## low-density a-InGaZnO₄ model with ρ = 5.53 g·cm⁻³, nearest metal to an H on metal at an O vacancy holding one H (charge +1)
r2SCAN ΔSCF results
remark: not checked against measurements; a learned potential made the glass; without the cell's charged background, about 0.2 eV higher per unit of positive charge; some sites include a lasting rearrangement of the glass
lowest Zn 2p chemical shift from the mean zinc binding energy in the defect-free film (4 sites where the atom is zinc): 0.43 eV
shift in Zn 2p core-electron binding energy (ΔCEBE) from the Zn average of the film without defects, maximum of 4 zinc sites: 0.82 eV